Calculated properties

Crystal, Symmetry, System, Method, Remark, Result, experimental value
Al2O3 (aluminum(III) oxide), R-3, "(11-20)-oriented surface, 4.8 Å thick film", DFT (LDA), -, electron affinity 3.99 eV, Al2O3 (phase not stated): electron affinity = 1.92 eV
MnCo, P-6m2, -, DFT (PBEsol), -, density of states within about 0.2 eV of the Fermi level 1.284 states/eV per atom; mean Fermi velocity 3.203 10⁵ m/s, -
ZrPCl, P3m1, "neutral missing Cl atom, biaxially strained by +0.8% in the (0001) plane, cell of 27 atoms", PBE+D3(BJ), -, mean outward shift of the defect site's first shell of neighbours 0.095 Å; largest shift of a host atom 0.114 Å, -
KLaRu2O6, Amm2, "Ta at the Ru position, 1 out of 6", SevenNet-0 (machine-learned potential), -, substitution energy -6.45 eV, -
IrPtNi2Si4, Pm, -, DFT (PBEsol), -, energy of formation -0.68 eV per atom, -
TiSi, Cmmm, "(100) surface, 5.4 Å film", DFT (PBE), doubtful, density of states within about 0.2 eV of the Fermi level 0.866 states/eV per atom, -
MgZn2Te3, P3m1, -, DFT (PBEsol), -, lattice constant a 4.364 Å; lattice constant c 10.79 Å, -
ZrOSe, P4/nmm, "(100)-oriented surface, 9.1 Å thick film", HSE06@PBE, -, ionization potential 5.67 eV, -
tetragonal lead(II) titanate, -, "Ta at the Ti position, Ta doping level: 25%", DFT (r2SCAN), doubtful, net spin moment of the cell 0.125 μB; largest spin moment on one atom 0.053 μB, -
Ta3NbAs4O20, Pm, -, DFT (PBE), -, density 4.567 g/cm³; mean distance to the nearest neighbour 1.759 Å; lattice constant a 6.949 Å; lattice constant b 5.568 Å; lattice constant c 11.80 Å; β of the conventional cell 90.03 °, -
montroydite (mercury monoxide), Pnma, "Cu at the Hg position, 1 out of 16", r2SCAN+D4, -, net spin moment of the cell 1 μB; largest spin moment on one atom 0.614 μB, -
La2Ag4MgIn, P4/mmm, -, DFT (PBE), -, volume 24.0 Å³ per atom, -
TlGaTe2, I4/mcm, -, DFT (PBEsol), -, bulk modulus 29 GPa, -
GaBNP, R3m, "(11-20)-oriented surface, 9.6 Å thick film", DFT (r2SCAN), doubtful: it includes the strain energy of another functional's geometry, surface energy 1.37 J/m², -
NbMo3S8, P-6m2, "neutral H at an interstitial site, simulation box of 36 atoms", PBE+D3(BJ), -, largest shift of a host atom 0.092 Å, -
Ge4Si, C2/m, "(100)-oriented surface, H-capped slab of thickness 11.4 Å", HSE06@PBE, -, electron affinity 3.27 eV, -